Calculated properties

La2Ag3GaAl4 (P-4m2, tetragonal), neutral V(Al) (site 3 of 3), supercell of 30 atoms by r2SCAN+SOC -> density of states within about 0.4 eV of the Fermi level 0.508 states/eV per atom
CrAg7 (Fm-3m, cubic), neutral Ag(Cr), supercell of 32 atoms by DFT (PBEsol) -> density of states within about 0.4 eV of the Fermi level 0.304 states/eV per atom, spin polarisation near the Fermi level -5.24 %, net spin moment of the cell 12.95 μB, largest spin moment on one atom 3.886 μB
L12 PtCu3, Re(Pt), on 1 of 8 sublattice sites by r2SCAN+SOC -> density of states within about 0.4 eV of the Fermi level 0.515 states/eV per atom
AlB2-type niobium diboride, Y(Nb), with 12.5% yttrium by HSE06 hybrid DFT -> density of states within about 0.4 eV of the Fermi level 0.270 states/eV per atom
CaPd7 (Fm-3m, cubic) by DFT (PBEsol) -> density of states within about 0.4 eV of the Fermi level 1.158 states/eV per atom
NbW3S7Se (P3m1), neutral S vacancy (site 3 of 7), 36-atom cell by rev-vdW-DF2 -> density of states within about 0.4 eV of the Fermi level 0.236 states/eV per atom
Y5SiSe5 (P-1, triclinic), neutral V(Y) (site 3 of 3), supercell of 33 atoms by HSE06 hybrid DFT -> density of states within about 0.4 eV of the Fermi level 0.068 states/eV per atom
TiVCrMn (P4mm), Fe substituting for Mn, 1 in 8 by r2SCAN+rVV10 -> density of states within about 0.4 eV of the Fermi level 1.038 states/eV per atom
SrGaBi (Pnma), neutral Bi vacancy, 24-atom cell by HSE06 hybrid DFT -> density of states within about 0.4 eV of the Fermi level 0.209 states/eV per atom
Sn8Si7C (P1, triclinic) by r2SCAN meta-GGA -> density of states within about 0.4 eV of the Fermi level 0.119 states/eV per atom
Fr2MoCl6 (Fm-3m, cubic) by r2SCAN meta-GGA -> density of states within about 0.4 eV of the Fermi level 0.449 states/eV per atom, spin polarisation near the Fermi level 100 %, largest spin moment on one atom 1.566 μB
Hf2MoPtSi2 (Pmc21, orthorhombic), Ga(Si) (site 1 of 2), on 1 of 8 sublattice sites by mBEEF -> density of states within about 0.4 eV of the Fermi level 0.610 states/eV per atom
AlB2-type zirconium diboride (P6/mmm, hexagonal), Na(Zr), with 25% sodium by WC -> density of states within about 0.4 eV of the Fermi level 0.241 states/eV per atom
TiNb2Al2 (P4/mbm) by DFT (PBEsol) -> density of states within about 0.4 eV of the Fermi level 0.773 states/eV per atom
TiPt3SSe7 (Cm, monoclinic) by rVV10 (remark: doubtful: it relaxed to a cell whose proportions differ from the given one's by over 8%) -> density of states within about 0.4 eV of the Fermi level 0.306 states/eV per atom
LaTi2Rh2 (I4/mmm, tetragonal), neutral Ti(La), supercell of 25 atoms by DFT (PBEsol) (remark: doubtful: a missing or small moment may come from starting with too little spin, or none) -> density of states within about 0.4 eV of the Fermi level 0.984 states/eV per atom
ScAl2Si (P4/mmm, tetragonal), Ga(Al), on 1 of 16 sublattice sites by DFT (PBEsol) -> density of states within about 0.4 eV of the Fermi level 0.401 states/eV per atom
SrCaPd4Sn2 (P-6m2, hexagonal), Ba(Ca), on 1 of 4 sublattice sites by r2SCAN meta-GGA -> density of states within about 0.4 eV of the Fermi level 0.492 states/eV per atom
MgLa2Sn9 (P4/mmm, tetragonal), neutral Mg(La), supercell of 24 atoms by HSE03 -> density of states within about 0.4 eV of the Fermi level 0.429 states/eV per atom
RhIr3 (Fmmm) by r2SCAN+SOC -> density of states within about 0.4 eV of the Fermi level 0.982 states/eV per atom
Pb2CdTe3 (Immm, orthorhombic) by v2-sregTM -> density of states within about 0.4 eV of the Fermi level 0.134 states/eV per atom
VTaNbC3 (P3m1, trigonal) by r2SCAN meta-GGA -> density of states within about 0.4 eV of the Fermi level 0.403 states/eV per atom
Ti8Al3 (C2/m) by r2SCAN+rVV10 -> density of states within about 0.4 eV of the Fermi level 0.978 states/eV per atom
VWN2 (P3m1, trigonal) by DFT (PBEsol) -> density of states within about 0.4 eV of the Fermi level 0.415 states/eV per atom